In the lab, ZnO (P63mc) shows a longitudinal speed of sound of 6.4 km/s (300 K) and a Debye temperature of 415 K. In the lab, ZnO (wurtzite, P63mc) shows a transverse speed of sound of 2945 m/s. In the lab, ZnO (zincite, P63mc) shows a Poisson's ratio of 0.357. GGA-PBEsol predicts that B3 ZnO has a νH of 0.379, a polycrystalline longitudinal sound velocity of 5.888 km/s, a polycrystalline shear wave velocity of 2.600 km/s and a θD^el of 384.1 K. AM05 gives rhombohedral La2AgAu in R-3m a ΔEf of -0.31 eV/atom.